According to HSE06+D3, WMoSe4 in #8 (at 6 GPa) (remark: without LO-TO splitting) has an ω_max(Γ) of 367 cm⁻¹. At the MACE-MPA-0 (machine-learned potential) level, YPdGa2Al4 in #123 shows a V/N of 18.5 A^3/atom. At the PET-OMAD-S (machine-learned potential) level, TiPd2Sb in #123 shows a V/N of 16.3 A^3/atom. According to PBEsol, YLuH4 in #123 (1:1 superlattice) has a bulk elastic modulus of 93 GPa.